{"compound": "cubic indium(III) oxide", "system": "C–Ti complex (C_O–Ti_In), charge +2, spin 1/2, on the In site with 6 O at a mean 2.19 Å, about C1 symmetry, nucleus: In with 5 O at 2.16 to 2.20 Å and 1 C at 2.40 Å, 2.4 Å from the atom with the most spin", "method": "HSE06", "indium-115 quadrupole coupling constant eQV_zz/h [MHz]": 119, "η_EFG": 0.37, "spin density integrated over the atom's Voronoi cell [electrons]": 0.045, "s-orbital spin population in the atom's PAW sphere [electrons]": 0.015, "p-orbital spin population in the atom's PAW sphere [electrons]": 0.019, "d-orbital spin population in the atom's PAW sphere [electrons]": 0.009}